1. HfN4V3 [Pmm2, No. 25]: r2SCAN volumetric mass density 8.644 g/cm3, average nearest-neighbor distance ⟨d_NN⟩ 2.070 Å, unit cell dimension a 2.868 Å, unit-cell parameter b 5.250 Å, lattice parameter c 4.942 Å, average V-site bond length (6 nearest neighbors) 2.089 Å
2. Nb4Au3 [P6/mmm]: r2SCAN volumetric mass density 12.80 g/cm3, average nearest-neighbor distance ⟨d_NN⟩ 2.663 Å, unit cell dimension a 5.315 Å, lattice parameter c 5.105 Å, average Au-site bond length (4 nearest neighbors) 2.657 Å
3. Ga2LaLu2 [I4/mmm, No. 139]: r2SCAN volumetric mass density 8.013 g/cm3, average nearest-neighbor distance ⟨d_NN⟩ 2.867 Å, unit cell dimension a 4.560 Å, lattice parameter c 12.52 Å, average Lu-site bond length (8 nearest neighbors) 3.094 Å
4. double perovskite Br6Cs2NaSc [Fm-3m, No. 225]: r2SCAN volumetric mass density 3.947 g/cm3, average nearest-neighbor distance ⟨d_NN⟩ 2.931 Å, unit cell dimension a 11.10 Å, average Sc-site bond length (6 nearest neighbors) 2.650 Å; vs experimental value: a = 11.07 Å (elpasolite (cubic K2NaAlF6 type), powder X-ray diffraction)
5. Rb2MgZnSTe2 [Cm]: r2SCAN volumetric mass density 3.958 g/cm3, average nearest-neighbor distance ⟨d_NN⟩ 2.719 Å, unit cell dimension a 14.03 Å, unit-cell parameter b 4.465 Å, lattice parameter c 8.575 Å, lattice angle β of the conventional cell 121.2 degrees
6. CdHg2SnTe4 [I-4, No. 82]: r2SCAN volumetric mass density 6.227 g/cm3, average nearest-neighbor distance ⟨d_NN⟩ 2.887 Å, unit cell dimension a 6.735 Å, lattice parameter c 13.44 Å, average Sn-site bond length (4 nearest neighbors) 3.081 Å
7. ordered AlP0.75As0.25 [Amm2, No. 38]: r2SCAN volumetric mass density 2.711 g/cm3, average nearest-neighbor distance ⟨d_NN⟩ 2.382 Å, unit cell dimension a 3.910 Å, unit-cell parameter b 7.818 Å, lattice parameter c 11.05 Å, average Al-site bond length (4 nearest neighbors) 2.394 Å
8. CaO3Zn2 [Immm, No. 71]: HSE06 volumetric mass density 5.199 g/cm3, average nearest-neighbor distance ⟨d_NN⟩ 2.070 Å, unit cell dimension a 3.174 Å, unit-cell parameter b 4.260 Å, lattice parameter c 10.34 Å, average Ca-site bond length (8 nearest neighbors) 2.579 Å
9. Ca2NbO6Sc [Fm-3m, No. 225]: r2SCAN volumetric mass density 4.067 g/cm3, average nearest-neighbor distance ⟨d_NN⟩ 2.143 Å, unit cell dimension a 8.004 Å, mean bond length at the Ca site for 12-fold coordination 2.830 Å
10. ordered Ga0.5In0.5F2 [C2/c, No. 15]: r2SCAN volumetric mass density 5.067 g/cm3, average nearest-neighbor distance ⟨d_NN⟩ 1.981 Å, unit cell dimension a 13.33 Å, unit-cell parameter b 5.035 Å, lattice parameter c 5.351 Å, lattice angle β of the conventional cell 108.0 degrees
11. AsCdP [P3m1, No. 156]: PBEsol volumetric mass density 6.151 g/cm3, average nearest-neighbor distance ⟨d_NN⟩ 2.581 Å, unit cell dimension a 3.590 Å, lattice parameter c 5.281 Å, average Cd-site bond length (12 nearest neighbors) 3.222 Å
12. ordered MgSn0.75Ge0.25Sb2 [P1, No. 1]: HSE06 volumetric mass density 4.601 g/cm3, average nearest-neighbor distance ⟨d_NN⟩ 2.758 Å, unit cell dimension a 7.491 Å, unit-cell parameter b 7.867 Å, lattice parameter c 9.188 Å, average Sb-site bond length (4 nearest neighbors) 2.803 Å